{"formula": "Ti2CoNiSi2", "sg": "R3m", "xc": "PET-OMAD-S (machine-learned potential)", "mean atomic volume [A^3/atom]": 14.3}
{"formula": "MnCO3", "sg": "P2/c", "case": "spins up-up-down", "xc": "SCAN+rVV10", "largest atomic spin magnetic moment [μ_B]": 4.555, "ΔE vs. the calculation with initially parallel spins [meV per Mn atom]": -11.56, "experiment": "MnCO3 (calcite, R-3c): ordered moment = 5 μB (for Mn)"}
{"formula": "PdAuAg2Sn6", "sg": "P2", "case": "+1.6% strain along the [100] axis, no transverse cell relaxation", "xc": "DFT-LDA", "electronic density of states near the Fermi level (within about 0.2 eV) [states/eV per atom]": 0.406}
{"formula": "CoCu4Ti7", "sg": "Cmm2", "case": "with the lattice vectors of CoCu4Al7", "xc": "DFT (r2SCAN)", "theoretical energy band gap [eV]": 0.00}
{"formula": "TiTa2Mo", "sg": "F-43m", "xc": "LAK", "E_form [eV atom⁻¹]": 0.03}
{"formula": "WMo3N4", "sg": "C2/m", "case": "+2% axial strain in the [001] direction", "xc": "r2SCAN+rVV10", "electronic density of states near the Fermi level (within about 0.2 eV) [states/eV per atom]": 0.403}
{"formula": "CuSnBiSb", "sg": "Pm", "xc": "MACE-MPA-0 (machine-learned potential)", "Voigt–Reuss–Hill shear modulus [GPa]": 10.90, "E_Hill [GPa]": 30.16, "Poisson's ratio (Voigt–Reuss–Hill average)": 0.384, "longitudinal wave velocity of the polycrystalline aggregate [km s⁻¹]": 2.932, "transverse sound velocity vt of the polycrystalline aggregate [km s⁻¹]": 1.274, "θD from the mean sound velocity [K]": 135.4}
{"formula": "lanthanum zirconate", "sg": "Fd-3m", "case": "(111) biaxial strain, ε = -1.2%", "xc": "DFT (r2SCAN)", "remark": "doubtful", "orientationally averaged effective hole mass (harmonic average) [m_0]": 0.830}
{"formula": "C6H8O4", "sg": "P1", "case": "pressurized to 2 GPa", "xc": "HSE06+D3", "remark": "doubtful", "me* [m_0]": 2.11}
{"formula": "Mn3Ag2", "sg": "I4/mmm", "xc": "DFT (r2SCAN)", "K0 [GPa]": 83}
{"formula": "NiPd2Fe", "sg": "P4/mmm", "case": "(001) biaxial strain, ε = -1%", "xc": "MACE-MPA-0 (machine-learned potential)", "E_strain [meV atom⁻¹]": 1.655, "mean in-plane stress σ∥ (positive = tensile) [GPa]": -2.030}
{"formula": "rutile vanadium dioxide", "sg": "P42/mnm", "case": "strained +3.38% in shear between [110] and [001]", "xc": "DFT (r2SCAN)", "electronic density of states near the Fermi level (within about 0.2 eV) [states/eV per atom]": 0.458, "DOS spin polarization near EF [%]": 100, "largest atomic spin magnetic moment [μ_B]": 0.962, "E_strain [meV atom⁻¹]": 4.576, "shear stress σs [GPa]": 4.405}